Computed values

Compound  Symmetry  Functional  Result
triclinic C$_{11}$H$_{14}$Cl$_{2}$F$_{4}$N$_{2}$OOs  P$\bar{1}$, #2  r2SCAN+rVV10  fully spin-polarised energy range at the top of the valence band 0.54 eV; opposite-spin CBM relative to the overall CBM 0.32 eV
hexagonal Sc$_{3}$IrGa$_{2}$Al$_{3}$  P$\bar{6}$2m, #189  r²SCAN  unscreened intraband plasma energy 3.05 eV; smallest principal value of unscreened ħω_p 2.94 eV; lowest plasmon excitation energy 15.63 eV; solar absorptance α$_{s}$ (opaque) 47 %; luminous transmittance T$_{lum}$ for a 10 nm thin film 21 %; energy width ΔE of the hyperbolic window 0.00 eV